Simulation summary

r2SCAN+rVV10 run on BaAg4Sn2Sb2 (space group I4/mmm) finished: V/N = 24.6 A^3/atom